Computed values

According to transition-state theory on rev-vdW-DF2//r2SCAN+rVV10, the reaction Mo(CO)6 → Mo(CO)5* + CO* at a full inhibitor layer of 1,2,4-triazole (bound by triazole → C2H2N3* + ½ H2; 5.6 per nm²), less one molecule per cell, on clean (100) surface of TiN (in-plane cell area 1.78 nm², pressure of the gas 10 Pa) (remark: not checked against measurements; from a constrained structure, not a true saddle; its electronic state is in doubt; the final products' energy is unknown; with estimated vibrations) has a log10 of the net rate per site in s⁻¹, ignoring competing reactions (150 °C) of -47.1, a log10 of the net rate per site in s⁻¹, ignoring competing reactions (250 °C) of -38.5 and a log10 of the net rate per site in s⁻¹, ignoring competing reactions (350 °C) of -32.6.
According to transition-state theory on optB88-vdW//r2SCAN+rVV10, the reaction [C6H5N]H* + Mo(NMe2)4 → [C6H5N]Mo(NMe2)3* + HNMe2 (Mo(NMe2)4 = tetrakis(dimethylamido)molybdenum) at a full inhibitor layer of aniline (bound by aniline → C6H6N* + ½ H2; 2.7 per nm²) on clean W(110) (in-plane cell area 1.48 nm², pressure of the gas 10 Pa) (remark: not checked against measurements; with estimated vibrations) has a log10 of the net rate per site in s⁻¹, ignoring competing reactions (150 °C) of -11.2, a log10 of the net rate per site in s⁻¹, ignoring competing reactions (250 °C) of -10.3 and a log10 of the net rate per site in s⁻¹, ignoring competing reactions (350 °C) of -9.6.
At the transition-state theory on optB88-vdW//r2SCAN+rVV10 level, the reaction O-[C3H9Si]* + Y(MeCp)3 → O-Y(MeCp)2* + [C3H9Si]MeCp (Y(MeCp)3 = tris(methylcyclopentadienyl)yttrium) at a full inhibitor layer of (dimethylamino)trimethylsilane (bound by SiMe3(NMe2) + H* → SiC3H9* + C2H7N; 2.5 per nm²) on amorphous HfO2 with 6.7 OH/nm² (in-plane cell area 1.19 nm², pressure of the gas 10 Pa) (remark: not checked against measurements; from a constrained structure, not a true saddle; one patch of a glass that a learned potential made; the final products' energy is unknown; with estimated vibrations) shows a log10 of the net rate per site in s⁻¹, ignoring competing reactions (150 °C) of -33.5, a log10 of the net rate per site in s⁻¹, ignoring competing reactions (250 °C) of -27.7 and a log10 of the net rate per site in s⁻¹, ignoring competing reactions (350 °C) of -23.8.
According to transition-state theory on HSE06-D3(BJ)//r2SCAN+rVV10, the reaction O-H* + Ru(acac)3 → O-Ru(acac)2* + Hacac (Ru(acac)3 = tris(acetylacetonato)ruthenium) at a full inhibitor layer of (dimethylamino)trimethylsilane (bound by SiMe3(NMe2) + H* → SiC3H9* + C2H7N; 2.8 per nm²), less one molecule per cell, on amorphous SiO2 with 4.1 OH/nm² (in-plane cell area 1.45 nm², pressure of the gas 10 Pa) (remark: not checked against measurements; crowded by its periodic images; from a constrained structure, not a true saddle; one patch of a glass that a learned potential made; the slab has a lower form; the top may be a constrained point on the way into the layer; with estimated vibrations) has a log10 of the net rate per site in s⁻¹, ignoring competing reactions (150 °C) of -17.5, a log10 of the net rate per site in s⁻¹, ignoring competing reactions (250 °C) of -15.0 and a log10 of the net rate per site in s⁻¹, ignoring competing reactions (350 °C) of -13.3.